DFT results

SiCl2 on the (211) surface of rhodium / RPBE//rev-vdW-DF2 (remark: the same calculation in rev-vdW-DF2 missed its lab check; some starts fell apart, so it may be short-lived) / adsorption energy (negative if bound): -2.81 eV / formation energy (against HCl(g), SiH4(g) and H2(g)): -2.89 eV
C in Fd-3m, Ni on C's site, net spin 3 μB at charge -1 and 2 μB at charge -2 / DD-r2SCAN (remark: the carrier changes its orbital on the way; such barriers missed their lab check, and real ones can be far lower) / Marcus capture barrier (electron capture at charge -1): 0.35 eV
palladous bromide (PdBr2) in C2/c / RPBE//rev-vdW-DF2 (remark: not checked against measurements; counts from a falsely ferromagnetic state of an element; has imaginary modes) / formation energy (from solid Pd and Br₂ gas): -0.32 eV per atom
a-InGaZnO4 (low density, 5.53 g/cc), O atom (bonded to 1 Ga and 2 Zn; to 1 Ga and 3 Zn without the defect; 2.85 Å from the defect) at an O vacancy (charge 0; the missing O was bonded to 1 Ga and 3 Zn; nearest metals Zn at 1.7 Å, Ga at 1.8 Å, Zn at 2.2 Å, Zn at 3.3 Å and Zn at 3.5 Å) / LAK on r2SCAN geometries (remark: such values missed their lab check; a learned potential made the glass) / quadrupole coupling C_Q of ¹⁷O: 4.03 MHz
gas-phase dissociative ionization e⁻ + SnHEt → SnEt + H⁺ + 2 e⁻ / B2GP-PLYP-D3(BJ)//ωB97X-D3(BJ) (remark: not checked against measurements) / thermochemical threshold energy at 0 K: 16.09 eV
zinc-blende indium monoantimonide in F-43m, C at an interstitial site (C_i) / r2SCAN+rVV10 (remark: a lower state may be missing; the spin is unsure) / unpaired electrons (charge +1): 1 / local moment on the C atom (charge +1, in its PAW sphere): 0.39 μB
NH3(a) + F(a) → NH2(a) + HF(a) step at the silicon-terminated (011) plane of IrSi (indexed with b < a < c) / harmonic transition-state theory on rev-vdW-DF2 (remark: this method missed its lab check on barriers; no saddle was found on the path) / log10 of the forward rate constant in s⁻¹ (200 °C, per site at unit coverages): -2.9 / log10 of the forward rate constant in s⁻¹ (300 °C, per site at unit coverages): -0.2 / log10 of the forward rate constant in s⁻¹ (400 °C, per site at unit coverages): 1.7
p(2×2)-O/Ir(111) (0.25 ML, fcc hollow), Cl atom (in ClGe; bonded to Ge) of reacted GeCl4 (split into ClGe (on Ir) and 3 × Cl (on Ir)), adsorbed at an areal density of 0.98/nm² / RPBE ΔSCF on r2SCAN+rVV10 geometries (remark: not checked against measurements; other products may be lower) / core-level Cl 2p3/2 binding-energy shift (relative to Cl bonded to Ge in gaseous GeCl4, after adding the adsorbate-free surface's work function): -2.61 eV
free-standing 2H-WS2 monolayer with one W atom replaced by vanadium and one H atom adsorbed beside it / r2SCAN+rVV10 (remark: the same atoms are lower as another defect; not checked against measurements) / binding energy (positive if they attract) (between neutral defects): 1.64 eV
hcp titanium, substitutional Ga (Ga_Ti) / DFT (PBEsol) (remark: this method missed its lab check) / relaxation volume: -3.4 Å³ / slope of the formation energy with tensile biaxial strain in the (001) plane: 42 meV/% / slope of the formation energy with tensile strain under uniaxial stress along [100]: 12 meV/%
hydroxylated (111) surface of bixbyite In2O3 with a bridging OH density of 3.4 nm⁻², band of the In-O stretch of OH bonded to Hf and In (mixed with the skeletal bend at Hf bonded to three Cl and two O; skeletal bend at OH bonded to three In; one mode per cell) at the reacting site after the step O-H* + HfCl4 → O-HfCl3* + HCl, 1.8 nm² per periodic cell / r2SCAN+rVV10 (remark: the product may have lower forms; less sure, as it couples to atoms that were held) / share of the named motion in the band: 24 %
a free-standing (111) film of 5 cation layers cut from polar orthorhombic (Pca21) ZrO2, polar axis c, with 1 × (3 O replaced by 2 N) on each face per 46 Å² cell / r2SCAN+rVV10 (remark: not checked against measurements; includes the effect of the field from its faces' net charge; it may have no barrier to the lower form; only metastable) / excess stress per face along the cell's 7.17 Å edge (positive if tensile): 4.85 N/m / excess stress per face perpendicular to the cell's 7.17 Å edge (positive if tensile): 3.40 N/m / magnitude of the shear excess stress per face along the cell's 7.17 Å edge: 0.90 N/m